Computed values

Compound & Symmetry & Case & Theory & Ionization potential [eV] & expt. \\
\hline
CuPt-ordered InAlP2 & R3m & (11-20) surface, 4.1 Å film & PBE & 5.75 & - \\
Al3B2P5(100) slab & Imm2, orthorhombic & 7.2 Å film & PBE & 5.49 & - \\
chalcopyrite LiInTe2 & I-42d & (110) surface, 4.6 Å film & rev-vdW-DF2 & 5.70 & - \\
Ta2O5(010) slab & Cmmm, orthorhombic & 19.7 Å film & PBE & 5.60 & - \\
ordered CdS0.4Se0.2Te0.4(11-20) slab & R3m, rhombohedral & 6.5 Å film & PBE & 5.32 & - \\
CuPt-ordered In0.5Ga0.5Sb(11-20) slab & - & 9.1 Å film & HSE06 & 4.93 & - \\
rock-salt AgCl(110) slab & - & 15.4 Å film & PBE & 5.49 & AgCl (Fm-3m): ionisation energy = 7.55 eV (UPS) \\
ordered Sr0.5Ca0.5Zn2P2(010) slab & C2/m, monoclinic & 8.0 Å film & r2SCAN+D3(BJ)-ATM & 4.16 & - \\